Calculated properties

In3SbSe2 (I4/mmm), neutral In-on-Se antisite, 30-atom cell, from the pure elements
functional: r²SCAN+SOC
remark: doubtful: it includes the strain energy of another functional's geometry
formation energy: 1.3 eV

trigonal Mg3Cd3S2Se4 (P3m1, #156), neutral Se self-interstitial, 36-site supercell, all Δμ = 0 relative to the elemental phases
functional: r²SCAN
formation energy: 1.6 eV

rhombohedral Sc2SbTe (R3m, #160), neutral Sc monovacancy (site 1 of 2), 28-site supercell, all Δμ = 0 relative to the elemental phases
functional: r²SCAN
formation energy: 1.6 eV

hexagonal Mg14GaSn (P-6m2, #187), neutral Ga on the Mg site (next to 12 Mg), 32-site supercell, all Δμ = 0 relative to the elemental phases
functional: SG4
remark: doubtful: it includes the strain energy of another functional's geometry
formation energy: -0.4 eV